Formula & Space group & System & Functional & Remark & Result \\
\hline
AgTlSiSe4 & I-4 & - & r2SCAN-L & - & computed minimum direct band gap 0.656 eV \\
In₂GaAlAs₄ (indium gallium aluminum arsenide) & P3m1 & using the In₂GaAlP₄ cell parameters & PET-OMAD-S (machine-learned potential) & - & C44 20.89 GPa; ν_H 0.393; polycrystalline longitudinal sound velocity 4.704 km/s; S-wave velocity of the polycrystalline material 1.974 km/s; Debye temperature (elastic) 234.3 K \\
rock-salt YN & - & +2.25% [001]/[110] shear strain & DFT-LDA & - & strain energy 2.828 meV atom⁻¹; shear stress 2.914 GPa \\
Li₃MgPt₄Zn₄ intermetallic & Cm & - & PET-OMat-S (machine-learned potential) & - & isotropic shear modulus μ (Hill approximation) 39.98 GPa; polycrystalline Young's modulus (Hill) 106.2 GPa; ν_H 0.328; polycrystalline longitudinal sound velocity 3.870 km/s; S-wave velocity of the polycrystalline material 1.957 km/s; Debye temperature (elastic) 268.4 K \\
orthorhombic WP₂ & - & - & PBEsol+SOC & - & N(E) within ~0.2 eV of E_F 0.186 states/eV per atom \\
Zr2TiVS8 & P-3m1 & at 2 GPa & PBEsol+DMFT & - & computed VBM–CBM gap 0.00 eV \\
LaFeO3 & Imma & +0.8% biaxial strain in the (001) plane & DFT (PBEsol) & doubtful & strain energy 1.182 meV atom⁻¹; average in-plane stress (tensile positive) 2.177 GPa \\
TiNi₆Pb intermetallic & P4/mmm & - & PET-OMat-S (machine-learned potential) & - & formation enthalpy -0.16 eV/atom \\
Al₃Sc₂In₂N₇ (aluminum scandium indium nitride) & I4/mmm & biaxial ε_∥ = +1.5%, (001) plane & HSE06 hybrid DFT & - & computed VBM–CBM gap 1.81 eV \\
Rh2CoIn & I4/mmm & - & DFT (PBEsol) & without LO-TO splitting & maximum zone-center phonon frequency (no LO-TO splitting) 236 cm^-1 \\
CsK2RhO2 & I4/mmm & +1% biaxial strain in the (001) plane & DFT (PBEsol) & - & volume 23.3 Å3/atom \\
Ag₅Al₂ intermetallic & I4/mmm & at p = 5 GPa & r2SCAN+SOC & - & volume 15.8 Å3/atom \\